DFT results

Compound; Symmetry; Case; Method; Remark; a_iso(²⁷Al) [MHz]; Axial part b of the aluminum-27 hyperfine interaction (A∥ = A_iso + 2b) [MHz]
α-Al2O3; R-3c; interstitial Ag, charge +2, spin 1/2, about Ci symmetry, nucleus: Al with 6 O at 1.80 to 2.10 Å, 2.87 Å from the atom with the most spin, mean of 2 alike; DD-PBE0 on HSE06 geometries; the isotropic part lacks core polarization; -4.13; 0.46
wurtzite AlN; P63mc; Si on Al's site next to interstitial N, charge +1, spin 1/2, about Cs symmetry, nucleus: Al with 5 N at 1.85 to 2.20 Å, 2.2 Å from the atom with the most spin, mean of 2 alike; HSE06 hybrid DFT; the isotropic part lacks core polarization; 10.8; 2.85